## Si dangling bond (backed by two N and one O) with added SH near the interface of Si4O5N2 on Si(001), 1.9 Å into the amorphous Si4O5N2 from interface 1
HISS results
remark: one site in one model; shallow levels aren't counted; a lower structure may be missing
equilibrium charge state for any Fermi level position in the Si gap: 0.00 e

## As on Ga's site near the interface of Al2O3 on As-terminated In0.5Ga0.5As(001), 2.2 Å into the In0.5Ga0.5As from interface 2, the lower As-terminated (001) face of In0.5Ga0.5As against Al2O3, at a site bonded to 4 As
HISS results
remark: one site in one model; includes a wider rearrangement of the stack; the same calculation in HSE06 missed its lab check
E(+2/+1) − E_V, with E_V of In0.5Ga0.5As: 0.33 eV

## the reaction SiFI* → SiF* + I* on Si-terminated NiSi2(111)
r2SCAN+rVV10//rev-vdW-DF2 results
remark: the same calculation in rev-vdW-DF2 missed its lab check; no saddle, as the path falls straight to the products; the top lies below the separated reactants or products
peak energy of the proposed reaction pathway with respect to the adsorbed reactant: -0.08 eV

## dissociative ionization of gas-phase RuO2I2 by electron impact to give RuO2I⁺ + I + 2e⁻
ωB97M-V//ωB97X-D3(BJ) results
remark: not checked against measurements; includes a large, rough spin-orbit shift; a ground state's spin is unsure
reaction threshold energy from thermochemistry at 0 K: 11.25 eV

## reaction Al(acac)(CH3)2* → Al(CH3)2* + acac* on Ru(10-15), acac: acetylacetonate
harmonic transition-state theory on RPBE//rev-vdW-DF2 results
remark: only an estimate, as no saddle converged; further bonds break past the saddle
log10 k_f(200 °C) in s⁻¹: 13.0
log10 k_f(300 °C) in s⁻¹: 13.1
log10 k_f(400 °C) in s⁻¹: 13.1
common logarithm of the rate constant of the back reaction in s⁻¹ per site, at 300 °C and unit coverages: 6.6
log10 of the reaction probability per gas-surface collision at 300 °C: -4.7

## 4H-SiC, C-site O (O_C), in its lowest form at each charge
HSE06 results
remark: not checked against measurements
lowest principal value of the elastic dipole tensor for q = +1, E_F = E_VBM (positive = expansive): -5.7 eV
intermediate principal value of the force dipole tensor (elastic dipole, positive for dilation of the crystal) in the +1 charge state, E_F at the valence band top: -0.5 eV
highest elastic dipole principal value for the defect with charge +1, Fermi level at the top of the valence band (expansion positive): 11.6 eV

## gas-phase reaction SiF3(dmp) → SiF3 + dmp, dmp: 3-dimethylaminopropyl
ωB97M(2)//PBE0-D3(BJ) results
remark: not checked against measurements
bond dissociation enthalpy, ΔH_298: 436.4 kJ/mol

## prereaction complex for gas-phase formation of RhH(SiHCl2)Cl(CO)2 from RhCl(CO)2 and SiH2Cl2 by oxidative addition (OA), singlet
r2SCAN-D4//ωB97X-D3(BJ) results
remark: not checked against measurements
enthalpy relative to the separated reactants at 298 K: -70.7 kJ/mol

## gaseous GeCl2, name: germanium dichloride
B2GP-PLYP-D3(BJ)//ωB97X-D3(BJ) results
remark: not checked against measurements
IP_ad: 10.08 eV
vertical electron affinity EA_v: 1.14 eV
EA (adiabatic): 1.42 eV
vertical electron detachment energy of the anion: 1.62 eV

## 6-atom Mo cluster on α-cristobalite SiO2(101) at 4.9 Cl nm⁻², lowest form found, unreacted with the surface
rev-vdW-DF2 results
remark: the same calculation in r2SCAN+rVV10 missed its lab check; rests on an intact structure that is metastable against reacting with the surface
average adatom–adatom binding energy per atom of the cluster, isolated-adatom reference (positive = attractive): 3.52 eV
single-atom removal energy, referenced to an isolated adatom on the surface: 4.98 eV
excess energy per atom relative to the bulk metal: 3.01 eV
E_bind per atom, free-atom reference (positive = stable): 3.75 eV
E_4 + E_2 − E_N (adsorbed clusters, N the total number of atoms): 4.32 eV
E_3 + E_3 − E_N (adsorbed clusters, N the total number of atoms): 7.06 eV

## gas-phase reaction GeMe3(vinyl) → GeMe3 + vinyl
ωB97M-V//PBE0-D3(BJ) results
remark: not checked against measurements
bond dissociation enthalpy, ΔH_298: 368.3 kJ/mol
Gibbs free energy change of the reaction at 298 K and 1 bar: 316 kJ/mol
Gibbs free energy change of the reaction at 500 K and 1 bar: 280 kJ/mol
Gibbs free energy change of the reaction at 700 K and 1 bar: 244 kJ/mol

## α-AlF3(01-12) with a single AlF3 ad-unit, reaction Al(C2H5)2* + F* + C2H6(g) → Al(C2H5)3* + HF(g) at the added Al atom (originally bonded to 5 F), 1.92 nm² cell
HSE06-D3(BJ)//r2SCAN+rVV10 results
remark: not checked against measurements; a state may be metastable
ΔE_rxn for the ligand-uptake step: 2.83 eV

## a-InGaZnO4 at a low density of 5.53 g/cm³, In atom (neighbours O at 2.04, 2.06, 2.11, 2.23 and 2.29 Å; nearest metal In at 3.19 Å; 2.81 Å from the defect) at interstitial H (charge 0; as H on metal; nearest metals In at 2.1 Å, In at 2.7 Å, In at 2.8 Å, Zn at 3.0 Å and In at 3.4 Å)
LAK on r2SCAN geometries results
remark: a learned potential made the glass; the isotropic part lacks core polarization; this form is never the stable one in HSE06
isotropic hyperfine interaction with the indium-115 nucleus: -58.7 MHz
¹¹⁵In hyperfine interaction along the principal axis of weakest coupling: -56.4 MHz
A_mid(¹¹⁵In) (hyperfine principal value of intermediate magnitude): -59.8 MHz
largest-magnitude principal value of the ¹¹⁵In hyperfine tensor: -60.0 MHz

## the gas-phase dissociative ionization e⁻ + Ni(NMe2)2 → Ni(NMe2) + NMe2⁺ + 2 e⁻
PBE0-D3(BJ)//ωB97X-D3(BJ) results
remark: not checked against measurements; a ground state's spin is unsure; the ion is taken intact, though it has a lower isomer
reaction threshold energy from thermochemistry at 0 K: 11.57 eV

## alpha-GaN, Ga vacancy (V_Ga), charge 0, spin 3/2, about C3v symmetry, nucleus: Ga with 4 N at 1.94 to 1.96 Å, 4.93 Å from the atom with the most spin
HSE06 results
e²qQ/h for ⁶⁹Ga: 4.14 MHz
asymmetry of the EFG tensor: 0.00
spin density integrated over the atom's Voronoi cell: -0.001 electrons
l = 1 component of the spin population in the atom's PAW sphere: -0.001 electrons

## Co/Si-terminated CoSi(100) with one Si atom 0.6 Å below the surface replaced by Mo
RPBE on rescaled rev-vdW-DF2 geometries results
remark: the same calculation in rev-vdW-DF2 missed its lab check on pure metals; the clean slab may be magnetic
ΔE_sub (Mo from Mo(s), Si to Si(s)): 1.56 eV